Na2CaMg(PO4)2 [P21/c], interstitial Na by DFT (r2SCAN) => single-atom sodium binding energy in the host -3.39 eV, single-Na insertion potential -3.39 V, relaxation volume of one Na interstitial 41.1 Å³